Calculated properties

Formula & Symmetry & Case & Method & Result \\
\hline
half-Heusler BiNiY & - & - & r2SCAN meta-GGA & powder d 662 pm/V; largest d with pump and harmonic polarised alike 904 pm/V; refractive index 4.433; Miller ratio 0.102 pm/V \\
FeAs$_2$O$_6$ & C2/m & - & r2SCAN+U & highest phonon frequency 777 cm-1; highest longitudinal phonon frequency at gamma 758 cm-1; mean phonon frequency 439 cm-1; Debye temperature of the mean phonon frequency 842 K; widest phonon gap 0 cm-1; zero point energy 81.6 meV/atom \\
CsMn4Cl9 & I41/a & - & r2SCAN+U+rVV10 & highest phonon frequency 286 cm-1; highest longitudinal phonon frequency at gamma 286 cm-1; mean phonon frequency 153 cm-1; Debye temperature of the mean phonon frequency 293 K; widest phonon gap 0 cm-1; zero point energy 28.4 meV/atom \\
BaZnTe2O7 & Ama2 & at 600 K & r2SCAN meta-GGA & lattice thermal conductivity 1.8 W/(m K); isotopically pure lattice thermal conductivity 1.8 W/(m K); lattice thermal conductivity in 100 nm grains 1.6 W/(m K); lattice thermal diffusivity 0.68 mm²/s; isochoric heat capacity 2.70 MJ/(m³ K); heat capacity weighted anharmonic linewidth percent of frequency 5.6 \\